Formula	Space group	Case	Functional	Remark	Calculated E_g [eV]
UReB3	P63/mmc	[11-20] axis strained uniaxially by +1.6%	r2SCAN+SOC	-	0.00
Cu2TiSe2Te	Imm2	+3% (001) biaxial strain	DFT (r2SCAN)	-	0.41
GaBrI2	P-1	pressurized to 4 GPa	GW (G0W0 from HSE06)	-	3.41
In2Al3As3Sb2	Imm2	+1.5% biaxial strain in the (001) plane, other dimensions held	hybrid DFT (HSE06)	-	0.93
Ba2FeTaO6	P4/mmm	+0.8% biaxial strain in the (001) plane	r2SCAN+rVV10	not the ground state	0.00
Sr2Zn3Al5	P-4m2	-	BEEF-vdW	-	0.00
K2CaH4	I4/mmm	-	DFT (r2SCAN)	-	3.86
Hf2Ir2Co2ZnIn	P-4m2	-	DFT (LDA)	doubtful: it relaxed to a cell whose proportions differ from the given one's by over 8%	0.00
Fe6In2N	P4/mmm	-	hybrid DFT (HSE06)	-	0.00
Co4Ga3Sn	P4/mmm	[100] axis strained uniaxially by -0.75%	DFT-PBEsol	-	0.00
Pd4In3	R-3	-	BEEF-vdW	-	0.00
CaPt2AlSn	P4/nmm	-	hybrid DFT (HSE06)	-	0.00